Calculated properties

crystal & space group & case & method & remark & result & observed \\
\hline
NaTaSO$_2$ & P4/mmm & - & HSE06@PBE & - & calculated lowest direct band-gap energy E$_{dir}$ 2.603 eV & - \\
sinoite (Si$_2$N$_2$O) & - & ε_[100] = +2.4%, uniaxial & LDA & - & min. optical phonon freq. at Γ (imag. as negative) 184.7 cm^-1; average ε$_∞$ 3.377; zero-frequency electronic refractive index (directional average) 1.838 & unstrained Si2N2O (sinoite, Cmc21): refractive index = 1.855 (at 589 nm, greatest principal value) \\
CuCr$_2$S$_4$ & Fd$\bar{3}$m & initially I41/amd & GGA-PBE & - & magnetic moment per atom 0.7 μ_B/atom & saturation moment per atom = 0.71 μB (spinel, approximate value) \\
Li$_3$BaGaTe$_4$ & P$\bar{4}$3m & - & HSE & - & calculated E$_g$ 2.1 eV & - \\
V2W3 & C2/m & +2.4% uniaxial strain along [001] & LAK & - & DOS near E$_F$ (about ±0.2 eV) 0.617 states/eV per atom & - \\
InBSb2 & P3m1 & - & LDA & without LO-TO splitting & maximum zone-center phonon frequency (no LO-TO splitting) 521 cm^-1 & - \\
elpasolite Rb$_2$NaCrF$_6$ & - & - & r²SCAN & - & magnetic moment per atom 0.3 μ_B/atom & - \\
NbN & P63mc & - & GGA-PBEsol & doubtful: it includes the strain energy of another functional's geometry & energy relative to the WC-type phase 449.8 meV atom⁻¹ & - \\